Simulation summary

| Formula | Functional | Remark | Result |
|---|---|---|---|
| α-Ge3N4(10-10) on cubic SrCl2(110) | r²SCAN+rVV10 with HSE06 band edges | - | barrier height for holes going from Ge3N4 to SrCl2 1.58 eV; barrier height for electrons going from SrCl2 to Ge3N4 -1.24 eV |
| cubic ZnSe(100) on tetragonal ZnSiAs2(100), coincidence cell 3 | DFT-HSE06 | not checked against measurements | barrier height for holes going from ZnSe to ZnSiAs2 -0.52 eV; barrier height for electrons going from ZnSiAs2 to ZnSe 0.13 eV |
| tetragonal CuInSe2(110) on tetragonal CuGaTe2(110) | r²SCAN+rVV10 | - | barrier height for holes going from CuInSe2 to CuGaTe2 -0.32 eV |
| tetragonal CdSnP2(110) on tetragonal InGaP2(112) [zincblende (110)], coincidence cell 3 | r²SCAN+rVV10 with dielectric-dependent hybrid r²SCAN band edges | not checked against measurements | barrier height for holes going from CdSnP2 to InGaP2 0.07 eV; barrier height for electrons going from InGaP2 to CdSnP2 -0.54 eV |
| hexagonal CuAlO2(10-10) on cubic GaP(110) | r²SCAN+rVV10 with HSE06 band edges | - | barrier height for holes going from CuAlO2 to GaP -0.89 eV; barrier height for electrons going from GaP to CuAlO2 0.40 eV |
| zinc-blende ZnTe(110) on chalcopyrite AgAlTe2(110) | r²SCAN+rVV10 with dielectric-dependent hybrid r²SCAN band edges | not checked against measurements | barrier height for holes going from ZnTe to AgAlTe2 0.02 eV; barrier height for electrons going from AgAlTe2 to ZnTe 0.04 eV |
| Cmcm BaCu4S3(010) on R-3m RbLuO2(10-14) | r²SCAN+rVV10 with HSE06 band edges | - | barrier height for holes going from BaCu4S3 to RbLuO2 1.74 eV; barrier height for electrons going from RbLuO2 to BaCu4S3 -2.56 eV |
| F-43m GaSb(110) on P42/mnm SnO2(110) | r²SCAN+rVV10 with HSE06 band edges | - | barrier height for holes going from GaSb to SnO2 3.07 eV; barrier height for electrons going from SnO2 to GaSb 0.83 eV |